First-principles data

According to BLYP, the neutral Pb vacancy (V_Pb) (site 2 of 2) in Pb4GeTe5 in C2/m (30-atom cell) has a computed widest band gap in the vicinity of the Fermi level of 0.913 eV and a computed energy separation between the highest filled and lowest empty states of 0.000 eV.
According to PBEsol, the yttrium copper silicide Y3Cu4Si4 in C2/m has a cell parameter a of 7.659 Å, a b lattice parameter of 13.53 Å and a cell parameter along the c axis of 4.095 Å.